Crystal; Symmetry; Case; Functional; Remark; Result
Zn3MgSe4; No. 215; Mo at an interstitial site (Mo_i), atomically ordered alloy; HSE06; "a lower state may be missing; this method missed its lab check on levels"; emission width at 300 K (hole capture at charge +1) 0.31 eV
amorphous In-Zn-O with In:Zn = 1:1; -; "O atom (neighbours Zn at 1.92 Å (which has 3 O), In at 2.21 Å (6 O), In at 2.22 Å (5 O), In at 2.48 Å (4 O); 2.47 Å from the defect) at an O vacancy holding one H (charge +1; as H on metal; the missing O was bonded to 1 In and 2 Zn; nearest metals Zn at 1.8 Å, In at 2.1 Å, Zn at 2.4 Å, Zn at 3.4 Å and Zn at 3.5 Å)"; r²SCAN; "such values missed their lab check; a learned potential made the glass; the structure isn't a minimum in HSE06"; "quadrupole coupling C_Q of ¹⁷O -3.07 MHz; field-gradient asymmetry η 0.32"
amorphous LaAlO3; -; reaction Al-O + CH3OH → Al-OCH3 + H-O of one molecule with one Al-O bond, at one 1.72 Å bond picked for a low transition state, with the attacked Al bonded to 4 O, and the leaving O to 1 Al and 2 La at angles of 103° and 143° to the bond; r2SCAN+rVV10; "barely checked against measurements; a learned potential made the glass; other bonds change too; probably about 0.2 eV too low, to judge by coupled cluster on molecules; the search is unsure in glasses with a metal; the attacked bond doesn't fully break; a higher saddle may lie on the way"; transition-state energy (relative to the free gas and the empty glass) 0.65 eV
HfO2(-111) (monoclinic, hydroxylated, 2.3 terminal OH nm⁻² + 2.3 bridging OH nm⁻²); -; Nb atom (bonded to 5 Cl, and to O of the surface) of intact adsorbed NbCl5, adsorbed at a surface density of 0.76 × 10¹⁴ per cm²; r2SCAN ΔSCF on r2SCAN+rVV10 geometries; "its lab check passed, but had no case like this; its calibration, in a metal, may not carry over; a bond of the surface opens; less sure, as electrons probably drifted into a level that the hole pulls down; less sure for a transition metal in a compound"; core-level Nb 3d5/2 binding energy (from the vacuum level of the adsorbate-free surface, calibrated to one measured line) 212.74 eV